With r²SCAN ΔSCF, we obtain for an O atom (neighbours Ga at 1.87 Å (which has 4 O), Ga at 1.90 Å (4 O), Ga at 1.92 Å (4 O); 2.81 Å from the defect) at an O vacancy (charge 0; the missing O was bonded to 3 Ga; nearest metals Ga at 1.5 Å, Ga at 1.6 Å, Ga at 2.2 Å, Ga at 3.4 Å and Ga at 3.5 Å) in am-Ga₂O₃ (remark: not checked against measurements; a learned potential made the glass) an O 1s binding energy relative to the average for oxygen in the defect-free film of 0.73 eV.
With harmonic transition-state theory on rev-vdW-DF2, we obtain for the reaction RhCp(CO)2* → Rh(cyclo[CCHCHCHCH])(CO)2* + H* on Rh(111) precovered with 5.7 CO per nm² (1.57 nm² cell) (remark: this method missed its lab check on clean surfaces' barriers; the barrier may be too high, as the path starts above the reactants' lowest state) a decadic logarithm of the forward rate coefficient in s⁻¹ at 200 °C of 6.2, a decadic logarithm of the forward rate coefficient in s⁻¹ at 300 °C of 7.3, a decadic logarithm of the forward rate coefficient in s⁻¹ at 400 °C of 8.1, a log10 of the reverse rate coefficient in s⁻¹ per surface site at 300 °C, for unit coverages of the reacting species of 2.9 and a log10 of the probability of reaction per impinging gas molecule at 300 °C, provided the layer does not block it of 0.0.
Calculations on the aqueous half-reaction [CuF3(H2O)]⁻ + e⁻ ⇌ [CuF3]²⁻ + H2O with LC-ωPBE-D3(BJ)/SMD//B3LYP-D4 with no outer waters and a literature proton hydration energy (remark: the same calculation in ωB97M-V/SMD missed its lab check; the method's mean absolute error on like measurements is 0.44 V) yield a standard redox potential (vs. SHE) of -0.37 V.
Calculations on an N atom (in a molecule with no bond to the surface; bonded to 3 C; accepting an H bond from O) of intact adsorbed NEt3 on (101) surface of α-cristobalite SiO₂ with a single-silanol density of 4.9 nm⁻² (coverage 0.61 per nm²) with HSE06 ΔSCF on r²SCAN+rVV10 geometries (remark: not checked against measurements) yield a core-level N 1s binding-energy shift (relative to N bonded to 3 C in gaseous NEt3) of 1.00 eV.
Calculations on a Zn atom (neighbours O at 1.83, 1.92 and 2.06 Å; nearest metal Zn at 2.81 Å) in amorphous gallium zinc oxide with an atomic Ga:Zn ratio of 1:5 (defect-free, quenched sample 1) with r2SCAN meta-GGA (remark: not checked against measurements; a learned potential made the glass) yield an initial-state ΔBE(Zn 1s) vs. the Zn mean in the defect-free film of 1.02 eV.
Calculations on Al solute at the (112̄3)[11̄00] STGB in hcp Ru (substituting for Ru, 3.63 solute atoms per nm²) with LAK + Landauer transport (remark: the same calculation in r2SCAN missed its lab check on pure metals' clean boundaries; may not be converged) yield an additional specific resistance due to the solute of 0.023 fΩ m², a RA of 0.680 fΩ m², a mean electron reflection probability of 54.3 % and an areal Landauer conductance of 0.7986 ×10¹⁵ S/m².
Calculations on an O atom (bonded to 1 Ga and 3 Zn; 3.09 Å from the defect) at an O vacancy holding one H (charge +1; as H on metal; the missing O was bonded to 2 In, 1 Ga and 1 Zn; nearest metals Ga at 1.6 Å, Zn at 2.0 Å, In at 2.2 Å, In at 2.6 Å and Zn at 3.3 Å) in amorphous InGaZnO4 (cooled at 3 K/ps) with HSE06 on r²SCAN geometries (remark: such values missed their lab check; a learned potential made the glass) yield a C_Q(¹⁷O) of 2.84 MHz.
With r2SCAN meta-GGA, we obtain for a dangling bond on an N atom bonded to two Si and one Ga, near Si₃N₄/polar-GaN interfaces (1.1 Å into the amorphous Si3N4 from interface 1, the Ga face, (0001), of GaN against Si3N4, total charge 0, reaction: N• + H2 → N-H + H) (remark: one path at one site in one model; the released atom ends up bonded, not free; not checked against measurements) an IS energy referenced to the separated reactants, neutral dangling bond and gas-phase H₂ of 1.82 eV, an energy of the transition state with respect to the neutral dangling bond plus free H₂ of 2.01 eV and an E(separated products) − E(separated reactants) of 0.64 eV.
Calculations on the gas-phase oxidative addition RhCl3 + HCl → RhHCl4 with ωB97M-V//ωB97X-D3(BJ) yield an Eckart transmission coefficient κ at 100 °C (highest TS, triplet pathway) of 1.5, an Eckart transmission coefficient κ at 200 °C (highest TS, triplet pathway) of 1.3, an Eckart transmission coefficient κ at 300 °C (highest TS, triplet pathway) of 1.2 and an Eckart transmission coefficient κ at 400 °C (highest TS, triplet pathway) of 1.1.
Calculations on a surface O atom (bonded to 2 Hf, and to Hf of the adsorbate; level with the adsorbate-free surface's top heavy atom) beside the adsorbed product of the step Hf(NMe2)4 → Hf(NMe2)3* + NMe2* on bare m-HfO₂(1̄11) surface (coverage 0.76 per nm²) with r²SCAN on r²SCAN+rVV10 geometries (remark: the product may have lower forms) yield a Bader charge on O in the ground state of -1.26 e and a Bader charge on O in the core-hole state, including the charge of the hole of -0.77 e.
With r²SCAN+rVV10, we obtain for a 180° domain wall of (010) orientation in ZrO₂ in its polar orthorhombic Pca2_1 structure (with the tetragonal pattern kept and the polar layers shifted by half a cell, at -3% biaxial strain across the polar axis) (remark: not checked against measurements) a calculated energy band gap (of a single domain, on the supercell's k-mesh) of 4.30 eV, a calculated energy band gap (with the walls, on the supercell's k-mesh) of 4.26 eV, an E_VBM − E_VBM(single domain) of 0.06 eV and a conduction band minimum relative to that of a single domain of 0.02 eV.
Calculations on an O atom (neighbours In at 2.11 Å (which has 6 O), In at 2.16 Å (6 O), In at 2.27 Å (6 O), In at 2.39 Å (6 O)) in a-InGaZnO (In:Ga:Zn = 2:2:1) (defect-free, quenched sample 3, 1 eV broadening, energy scale calibrated to ZnO's measured peak) with r²SCAN with half a core hole (remark: not checked against measurements; a learned potential made the glass) yield a cross section at the 1st of 3 maxima in the O K-edge NEXAFS spectrum of 1.16 Mb, an O K-edge XANES peak height (absolute cross section, 2nd of 3 peaks) of 0.97 Mb and an O K-edge absorption cross section at the 3rd of 3 peaks of 0.44 Mb.